First-principles data

According to r²SCAN, Pt2Rh9Cr (space group P4/mmm) has an elastic constant (C11) of 404 GPa, an elastic constant (C12) of 196 GPa, an elastic constant (C13) of 188 GPa, an elastic constant (C33) of 402 GPa, an elastic constant (C44) of 172 GPa and an elastic constant (C66) of 183 GPa. At the r²SCAN level, Sn9YCa2 (space group P4/mmm) shows an elastic constant (C11) of 80.1 GPa, an elastic constant (C12) of 41.0 GPa, an elastic constant (C13) of 41.1 GPa, an elastic constant (C33) of 80.6 GPa, an elastic constant (C44) of 31.6 GPa and an elastic constant (C66) of 30.2 GPa. At the r²SCAN level, Zn2NiSc3 (space group Cmmm) shows an elastic constant (C44) of 59.1 GPa, an elastic constant (C55) of 66.8 GPa and an elastic constant (C66) of 25.5 GPa. At the r²SCAN+rVV10 level, AlZn2AgTe4 (space group I-42m) shows an elastic constant (C11) of 69.5 GPa, an elastic constant (C12) of 41.4 GPa, an elastic constant (C13) of 43.0 GPa, an elastic constant (C33) of 68.2 GPa, an elastic constant (C44) of 28.6 GPa and an elastic constant (C66) of 28.3 GPa.